{"formula": "ZnAu2GeTe4", "sg": "I-4, tetragonal", "xc": "optPBE-vdW", "formation enthalpy [eV per atom]": -0.11}
{"formula": "Al2Si2S5O", "sg": "Cm, monoclinic", "xc": "DFT (PBEsol)", "formation enthalpy [eV per atom]": -1.08}
{"formula": "K3Rb2CsTeS2Se3", "sg": "P1, triclinic", "xc": "vdW-DF3-opt1", "formation enthalpy [eV per atom]": -0.99}
{"formula": "MgCaRb2As2", "sg": "P-4m2, tetragonal", "xc": "AM05+SOC", "formation enthalpy [eV per atom]": -0.71}
{"formula": "Co3W2MoV3Ti3", "sg": "Imm2, orthorhombic", "xc": "DFT (PBEsol)", "formation enthalpy [eV per atom]": -0.16}
{"formula": "Cs3Rb5Se4", "sg": "Pm", "xc": "DFT-LDA", "remark": "doubtful: it includes the strain energy of another functional's geometry", "formation enthalpy [eV per atom]": -1.08}
{"formula": "Cu3Hg2Ti", "sg": "P-3m1, trigonal", "xc": "HSE06 hybrid DFT", "formation enthalpy [eV per atom]": 0.07}
{"formula": "Pt2ZrS6", "sg": "C2/m, monoclinic", "xc": "r²SCAN+D3(BJ)", "formation enthalpy [eV per atom]": -0.92}
{"formula": "SnPb4SSe4", "sg": "R3m, rhombohedral", "xc": "DFT (PBEsol)", "formation enthalpy [eV per atom]": -0.52}
{"formula": "PdNiIr4La4", "sg": "C2/m, monoclinic", "xc": "DFT (PBEsol)", "formation enthalpy [eV per atom]": -0.59}
{"formula": "PbCdSe2", "sg": "P3m1", "xc": "LDA+SOC", "remark": "doubtful: it includes the strain energy of another functional's geometry", "formation enthalpy [eV per atom]": -0.38}
{"formula": "RhIr3Co2Ta2", "sg": "Fmmm, orthorhombic", "xc": "r2SCAN meta-GGA", "formation enthalpy [eV per atom]": -0.50}
{"formula": "CuNi6Ta", "sg": "P-6m2, hexagonal", "xc": "HSE06 hybrid DFT", "remark": "doubtful: it includes the strain energy of another functional's geometry", "formation enthalpy [eV per atom]": -0.03}
{"formula": "AgCuLa2", "sg": "R3m, rhombohedral", "xc": "vdW-DF", "formation enthalpy [eV per atom]": -0.07}
{"formula": "Sc4Te3SeS3", "sg": "C2, monoclinic", "xc": "PET-OMAD-S+D3(BJ) (machine-learned potential)", "formation enthalpy [eV per atom]": -1.57}
{"formula": "ZnCdYLa", "sg": "P4mm, tetragonal", "xc": "HSE06 hybrid DFT", "formation enthalpy [eV per atom]": -0.38}
{"formula": "ZnCd2S2Te", "sg": "Imm2, orthorhombic", "xc": "HSE06 hybrid DFT", "formation enthalpy [eV per atom]": -0.71}
{"formula": "AuCs3I2", "sg": "I4/mmm, tetragonal", "xc": "r²SCAN-L", "formation enthalpy [eV per atom]": -1.35}
{"formula": "Ni6Rh3ScY2", "sg": "C2/m, monoclinic", "xc": "optB86b-vdW", "remark": "doubtful: it includes the strain energy of another functional's geometry", "formation enthalpy [eV per atom]": -0.38}
{"formula": "AgCu4In", "sg": "F-43m", "xc": "r2SCAN meta-GGA", "formation enthalpy [eV per atom]": 0.01}
{"formula": "LaSbAs2O8", "sg": "I-4, tetragonal", "xc": "BEEF-vdW", "formation enthalpy [eV per atom]": -1.81}
{"formula": "Ga4AsSb3", "sg": "P3m1", "xc": "vdW-DF-cx", "remark": "doubtful: it includes the strain energy of another functional's geometry", "formation enthalpy [eV per atom]": -0.12}
{"formula": "In4N2AsSb", "sg": "Pmm2", "xc": "r²SCAN+rVV10", "formation enthalpy [eV per atom]": 0.06}
{"formula": "InYN2", "sg": "I4_1/amd, tetragonal", "xc": "PET-OMAD-S (machine-learned potential)", "formation enthalpy [eV per atom]": -0.85}